Calculated properties

The vacancy–nitrogen complex (VO–NO) in monoclinic gallium oxide (on O bonded to 4 Ga at 2.01 Å on average and O bonded to 3 Ga at 1.87 Å on average, magnetization 0 μB per cell at charge +3 and 1 μB per cell at charge +2) was studied in DD-r2SCAN (remark: a lower electronic state was found; the pair isn't bound at some charges; from an extrapolated curve; such values missed their lab check), where its reorganization energy in charge state +2, from the optimized geometry of charge state +3 equals 4.22 eV and its S (q = +2, from the q = +3 geometry) equals 120.
Within ωB97X-D3(BJ), the reaction of Rh(C5H7O2)(cod) with BCl₃ in the gas phase to give Rh(cod)Cl and BCl₂OC(CH₃)(CHC(CH₃)(O)) (acac: acetylacetonate, cod: 1,5-cyclooctadiene) is found to have a singlet TS entropy with respect to the isolated reactants (step 2 of 2, 298 K, 1 bar) of -179.9 J/(mol K) and a ZPE correction to the TS enthalpy relative to the isolated reactants (singlet surface, step 2 of 2) of 2.8 kJ mol⁻¹.
barium stannate (BaSnO₃) (Pm-3m) (cubic perovskite phase, loaded in tension along [111] under uniaxial-stress conditions) was studied in DFT (PBEsol) (remark: past the first instability in r2SCAN), where its true stress in tension at 27.5% strain equals 33.8 GPa, its true stress in tension at 30% strain equals 34.8 GPa, its true stress in tension at 32.5% strain equals 35.2 GPa, its true stress in tension at 35% strain equals 34.8 GPa and its true stress in tension at 37.5% strain equals 34.0 GPa.
Within HSE06 hybrid DFT, the yttrium–tantalum complex (YZr–TaZr) in monoclinic zirconia (lowest formation energy configuration for each q) (remark: the supercell may bias an open shell's anisotropy; not checked against measurements) is found to have a (+1/0) charge transition level above the VBM at -1.5% hydrostatic volume change of 0.366 eV, a (+1/0) charge transition level above the VBM at +1.5% hydrostatic volume change of 0.387 eV, a (+1/0) charge transition level above the VBM at -2% biaxial strain in the (001) plane of 0.392 eV, a (+1/0) charge transition level above the VBM at +2% biaxial strain in the (001) plane of 0.400 eV, a Fermi level above E_V at which the stable charge state changes between +1 and 0, at -1% strain under uniaxial stress along [100] of 0.375 eV and a Fermi level above E_V at which the stable charge state changes between +1 and 0, at +1% strain under uniaxial stress along [100] of 0.365 eV.
The reaction Si-O + NH3 → Si-NH2 + H-O of one molecule with one Si-O bond in amorphous phase of La₂Si₂O₇ (attack on the Si of one SiO4 unit, at a 1.64 Å bond selected for a low-lying product, leaving O shared by 1 Si and 2 La at 86° and 165° to that bond) was studied in transition-state theory on r2SCAN+rVV10 (remark: not checked against measurements; a learned potential made the glass; other bonds change too; the search is unsure in glasses with a metal; rough, as the saddle's unstable mode wasn't resolved; no tunnelling or back reaction), where its log₁₀ k_eff (effective rate per bond in s⁻¹, equilibrium with 1 bar gas, 400 °C) equals -9.3 and its log₁₀ k_eff (effective rate per bond in s⁻¹, equilibrium with 1 bar gas, 900 °C) equals -3.4.
The sulfur–hafnium complex (SO–HfSi) in quartz (silica) (P3₂21) (charge +3, spin 1/2, about C1 symmetry, nucleus: Si with 3 O at 1.59 Å and 1 S at 2.34 Å, 2.34 Å from the atom with the most spin) was studied in HSE06 hybrid DFT, where its integrated spin magnetization in the atom's Voronoi volume equals 0.000 electrons, its atomic s spin population ρ_s (PAW sphere) equals -0.002 electrons and its p-orbital spin population in the atom's PAW sphere equals -0.004 electrons.
Within HSE06 hybrid DFT, the magnesium–lanthanum complex (MgHf–LaHf) in ferroelectric orthorhombic hafnium oxide (charge 0, spin 1/2, about C1 symmetry, nucleus: Mg with 7 O at 2.00 to 2.46 Å, part of the defect, 2.46 Å from the atom with the most spin) (remark: the electron may be partly the host's own) is found to have a magnesium-25 quadrupole coupling constant eQV_zz/h of 9.37 MHz, a η_Q of 0.53 and an integrated spin magnetization in the atom's Voronoi volume of -0.001 electrons.
Within G0W0@ωB97X-D3(BJ)//ωB97X-D3(BJ), gaseous SiH(NHtBu)2 (name: bis(tert-butylamido)hydridosilicon) (remark: not checked against measurements) is found to have an ionization energy of occupied level 13, counted from the highest, degenerate levels grouped of 14.4 eV, an ionization energy of occupied level 14, counted from the highest, degenerate levels grouped of 14.8 eV, an ionization energy of occupied level 15, counted from the highest, degenerate levels grouped of 15.3 eV, an ionization energy of occupied level 16, counted from the highest, degenerate levels grouped of 15.5 eV, an ionization energy of occupied level 17, counted from the highest, degenerate levels grouped of 16.0 eV and an ionization energy of occupied level 18, counted from the highest, degenerate levels grouped of 16.2 eV.